Simulation summary

With DFT (PBEsol), we obtain for Sr2Ga3Al5 [P-4m2] a formation energy of -0.32 eV per atom.
Calculations on gray Se (+1.5% biaxial strain in the (0001) plane) with r2SCAN+D3(BJ) yield a lowest optical phonon at the zone centre (negative if imaginary) of 102.7 cm⁻¹, a mean lattice thermal conductivity at 300 K of 1.749 W/(m K), a lattice thermal conductivity across the c axis at 300 K of 0.636 W/(m K), a lattice thermal conductivity along the c axis at 300 K of 3.974 W/(m K) and a mean lattice thermal conductivity at 300 K with a single isotope of each element of 1.776 W/(m K). When unstrained Se (A8, P3121) is measured, the thermal conductivity is 4.52 W/(m K) (along c). When unstrained Se (gray (trigonal), P3121) is measured, the thermal conductivity is 1.31 W/(m K) (in the basal plane, 298 K). When unstrained Se (hexagonal, P3121) is measured, the thermal conductivity is 0.02 W/(cm K) (300 K).
With PET-MAD-S 1.6 (machine-learned potential), we obtain for Fr2NaInF6 [Fm-3m, no. 225] a volume of 18.4 Å³ per atom.
With PET-OMAD-S (machine-learned potential), we obtain for Sc3In2GaN6 [P-3m1, no. 164] an elastic constant C44 of 74.43 GPa, a Poisson's ratio (Hill average) of 0.299, a longitudinal speed of sound in a polycrystal of 7.032 km/s, a transverse speed of sound in a polycrystal of 3.765 km/s and an elastic Debye temperature of 557.5 K.
With HISS+SOC, we obtain for WPtRu [P4/nmm, no. 129] a density of states within about 0.2 eV of the Fermi level of 0.434 states/eV per atom.
Calculations on Zn3HgW2O8 [P1, no. 1] (+2.4% uniaxial strain along [001], other dimensions held) with r2SCAN meta-GGA yield a mean distance to the nearest neighbour of 1.904 Å, a shortest distance from Hg to its first shell of neighbours of 2.374 Å and a longest distance from Hg to its first shell of neighbours of 2.441 Å.
With DFT (PBEsol), we obtain for NiAuIn4 [P4/mmm, no. 123] (remark: without LO-TO splitting) a highest zone-center phonon of 189 cm⁻¹.
Calculations on La3YS4 [Cmmm, no. 65] with r2SCAN+SOC yield a density of states within about 0.2 eV of the Fermi level of 0.502 states/eV per atom.
Calculations on HfTiRh2As2 [P-4m2, no. 115] with r2SCAN+rVV10 yield a theoretical band gap of 1.11 eV.
With DFT (PBEsol), we obtain for AgZn2Al [I-4m2, no. 119] an elastic constant C13 of 71.93 GPa, an elastic constant C33 of 139.6 GPa, an elastic constant C44 of 2.21 GPa, a Drude plasma energy (mean over directions) of 9.086 eV, a Drude plasma energy (in the basal plane) of 9.391 eV and a Drude plasma energy (along c) of 8.442 eV.
With optPBE-vdW, we obtain for AlNiCu2 [Pmm2] a volume of 12.3 Å³ per atom.
Calculations on In3AlAs2Sb2 [P3m1, no. 156] (+2% uniaxial strain along [0001]) with GAM yield a lowest optical phonon at the zone centre (negative if imaginary) of 33.48 cm⁻¹.
With SCAN, we obtain for BAl3Sb4 [R3m] (at 1.5 GPa) a density of states within about 0.2 eV of the Fermi level of 0.030 states/eV per atom.
Calculations on GeSiS2Se2 [C2, no. 5] with DFT (PBEsol) yield a static dielectric constant of 9.5.
Calculations on VMo5Al2 [P-4m2, no. 115] with rev-vdW-DF2 yield a theoretical band gap of 0.00 eV.
Calculations on CdBe7S5Se3 [P3m1, no. 156] (+0.5% biaxial strain in the (0001) plane) with HSE06 hybrid DFT yield a theoretical band gap of 2.89 eV.